Task: estimate the rev-vdW-DF2 result for ordered Hf0.75Zr0.25S1.25Te0.75 [P3m1].
Answer: V/N 24.9 Å³/atom

Q: What does PBEsol give for SrNiTeO6 [P312] (remark: without LO-TO splitting)?
A: The highest phonon wavenumber at q = 0 (without LO–TO splitting) is 680 1/cm.

Task: estimate the PBEsol result for HfO2 [P42/nmc] (remark: doubtful).
Answer: directionally averaged hole effective mass (harmonic mean) 1.371 m₀

Q: What does PBEsol give for intermetallic MnNi5Ga6 [Immm] (under biaxial strain of -1% in the (001) plane) (remark: not the ground state)?
A: The longest center-to-vertex distance in the Ga coordination polyhedron is 3.007 Å and the out-of-plane strain ε⊥ for the (001) orientation is 0.945 %.

Q: What does rSCAN give for Li2BaSiSe4 [I-42m]?
A: The calculated energy band gap is 2.35 eV.
As measured, it has a band gap of 2.47 eV (tetragonal).

Q: What does HSE06 give for lithium orthovanadate (Li3VO4) [I-42m]?
A: The E_form is -2.47 eV/atom.

Task: estimate the HSE06 result for Ca2RuSbO6 [C2/m] (lattice parameters set to Ca2RuBiO6 values).
Answer: total magnetic moment per atom 0.10 μB per atom

Q: What does r2SCAN+rVV10 give for TaWMo2Se8 (tantalum tungsten molybdenum selenide) [P-6m2] (under biaxial strain of -3% in the (0001) plane)?
A: The density of states within about 0.4 eV of the Fermi energy is 0.229 states/eV per atom, the energy difference ΔE with respect to the unstrained lattice is 28.88 meV atom⁻¹ and the average in-plane normal stress (+ tensile, − compressive) is -7.552 GPa.